Task: estimate the evGW0@PBEsol result for alpha-cristobalite SiO2.
Answer: calculated band gap 9.0 eV
In experiments on SiO2 (amorphous), the band gap is 8.9 eV (approximate).

Task: estimate the PBEsol result for In2SSe2 (I41md).
Answer: mean electron effective mass 0.20 m_e

Task: estimate the r2SCAN result for Au3Pd2In (P-6m2, no. 187) (lattice parameters set to Au3Ag2In values).
Answer: density of states within about 0.2 eV of the Fermi level 0.411 states/eV per atom

Task: estimate the PBEsol result for Rb2PdH6 (Fm-3m, no. 225).
Answer: lowest optical phonon at the zone centre (negative if imaginary) 74.81 cm⁻¹, mean electronic relative permittivity 2.849, long-wavelength refractive index (mean over directions) 1.688 and birefringence (extraordinary less ordinary index) 0.000

Q: What does HISS+SOC give for Hf2Cu2Si2AsP (P4mm, no. 99)?
A: The volume is 15 Å³/atom.

Task: estimate the PBEsol result for Mo6Ge2P (P-62m, no. 189) (lattice parameters set to V6Ge2P values).
Answer: phonon-limited resistivity at 300 K 64 μΩ cm

Task: estimate the HSE06+D3 result for HfMoWO8 (P3m1, no. 156).
Answer: calculated band gap 5.0 eV

Task: estimate the PBEsol result for NiGa2Al6 (P-62m, no. 189).
Answer: volume 16 Å³/atom

Q: What does PBEsol give for D022 WNi3 (remark: without LO-TO splitting)?
A: The highest zone-center phonon frequency is 269 cm-1.

Task: estimate the PET-OMat-S (machine-learned potential) result for NaLiAu2Pb2Te4 (P2, no. 3) (ε_[100] = -2%, uniaxial).
Answer: lowest optical phonon at the zone centre (negative if imaginary) 24.20 cm⁻¹

Task: estimate the LDA result for Zr2Ga (I4/mmm).
Answer: density of states within about 0.2 eV of the Fermi level 0.962 states/eV per atom and mean Fermi velocity 3.504 10⁵ m/s

Q: What does TM give for SrAuAs (P6_3/mmc, no. 194)?
A: The formation energy is -0.9 eV/atom.

Q: What does WC give for Na2ZnSiS2Se2 (Fmm2, no. 42)?
A: The calculated band gap is 1.0 eV.

Q: What does HSE06 give for Y4AsP2Se (P2/m, no. 10) (biaxial ε∥ = -1.5%, (001) plane)?
A: The calculated band gap is 0.0 eV.

Q: What does PBEsol give for K6Ag2IBr3 (C2, no. 5)?
A: The formation energy is -1.1 eV/atom.

Task: estimate the r2SCAN result for Fe3CoPd2 (P4/mmm, no. 123) (lattice parameters set to Fe3CoNi2 values).
Answer: density of states within about 0.2 eV of the Fermi level 0.731 states/eV per atom, spin polarisation near the Fermi level -64.72 % and largest spin moment on one atom 3.048 μB